First-principles data

When tetragonal Co₂CsS₂(101) (I4/mmm) (3.6 Å thick) is calculated with BLYP, the net moment is 0.5 μB per atom.

We ran vdW-DF2 on a neutral P-on-Ru antisite in EuRu2P2 (I4/mmm) (25-atom cell, from the pure elements) (remark: doubtful: it includes the strain energy of another functional's geometry) and found that its defect formation energy is 3.3 eV.

When orthorhombic Ni₃AsS(010) (Pmc2₁) (12.9 Å thick) is calculated with MS-PBEl (remark: doubtful: it includes the strain energy of another functional's geometry), the surface energy is 0.6 J/m².

When Ga2AlPAs2 (Cm) is calculated with MS1, the theoretical widest gap near the Fermi level is 1.746 eV and the theoretical gap between filled and empty levels is 1.746 eV.

We ran PBEsol on a (311)-cut slab of Al₂Pt (approximately 7 Å thick, with Ni on the outermost Al sites) and found that its density of states within about 0.2 eV of the Fermi level is 0.441 states/eV per atom.

We ran HSE06 on tetragonal FeZr₂Sc (P4mm) and found that its density of states within about 0.4 eV of the Fermi level is 0.568 states/eV per atom.

When a neutral Sc-on-Al antisite in ScGaAlN3 (Cmc21) (24-atom cell) is calculated with r2SCAN, the theoretical widest gap near the Fermi level is 3.546 eV and the theoretical gap between filled and empty levels is 3.546 eV.

When hexagonal IrSb(112̄0) (P6₃/mmc) (12.0 Å thick) is calculated with r2SCAN+SOC, the work function is 4.9 eV.

When Mg substituting for Mo (15-fold site) in monoclinic Mo₅Si₃ (C2/c) (1 of 20 replaced) is calculated with SOGGA, the substitution energy is 1.2 eV.

We ran r2SCAN+rVV10 on Bi substituting for Mo (site 1 of 3) in trigonal Mo₃WSSe₇ (P3m1) (1 of 12 replaced) (remark: doubtful: the moment doesn't fit the electron count, so bands are partly filled on this k-mesh) and found that its net spin moment of the cell is 1.78 μB and its largest spin moment on one atom is 0.272 μB.

We ran PBEsol on tetragonal Au₂Mg₄Ca (P4₂/mnm) and found that its bulk modulus is 54 GPa.

When hexagonal BiZnZr₆Sb (P6̄) is calculated with PET-OMAD-S (machine-learned potential), the energy of formation is -0.5 eV per atom.

When the (100) surface of Cs2TlVSe4 (I-42m) (12.7 Å film) is calculated with optPBE-vdW, the ionization potential is 5.3 eV.

When orthorhombic AlZnNO(100) (Pca2₁) (13.7 Å thick) is calculated with MACE-MPA-0 (machine-learned potential), the surface energy is 1.5 J/m².

When trigonal Al₃AgTi₂(112̄0) (P3m1) (5.8 Å thick) is calculated with HSE12s, the density of states within about 0.2 eV of the Fermi level is 0.535 states/eV per atom.

We ran PBEsol on Cu substituting for Al in hexagonal AlB₂ (P6/mmm) (1 of 18 replaced) and found that its density of states within about 0.4 eV of the Fermi level is 0.113 states/eV per atom.